DFT-r2SCAN run on V_O+F near the SiO2/4H-SiC polar-face interfaces, 3.1 Å into the amorphous SiO2 from interface 1, the Si face, (0001), of 4H-SiC against SiO2 (remark: one site in one model; the same calculation in HSE06 missed its lab check) finished: position of the +1/0 charge transition level relative to the valence-band maximum of 4H-SiC = 2.09 eV, position of the 0/-1 charge transition level relative to the valence-band maximum of 4H-SiC = 2.51 eV